anatase TiO2(001) with 4.7 terminal OH groups per nm², hydroxylated, etch step *Ti + *OH + HF(g) + NH3(g) → *Ti-F + H2O(g) + NH3(g) (HF turning OH into H2O, with NH3 as the proton's relay), periodic surface cell, 1.28 nm² in area
functional: r2SCAN+rVV10
remark: the saddle covers only a later part of the step
interatomic Ti-F distance in the activated complex (bond made by the reaction): 2.00 angstrom
interatomic N-H distance in the activated complex (bond made by the reaction): 1.02 angstrom
interatomic O-H distance in the activated complex (bond made by the reaction): 1.13 angstrom
r(F-H) at the TS, bond broken: 3.49 angstrom
r(N-H) at the TS, bond broken: 1.37 angstrom
r(O-Ti) at the TS, bond broken: 2.03 angstrom